{"formula": "Mo5CoPd3Pt", "sg": "Pmm2", "xc": "DFT-PBEsol", "energy of formation [eV per atom]": -0.05}
{"formula": "BeGa2Te4", "sg": "#82", "xc": "DFT (r2SCAN)", "volume [Å³ per atom]": 28.9}